First-principles data

With WC, we obtain for CdHg3H4Br4 (P1, no. 1) (remark: doubtful: it includes the strain energy of another functional's geometry) an excess enthalpy over a mechanical mixture of P1 HgHBr and P1 CdHBr of -13.78 meV/atom.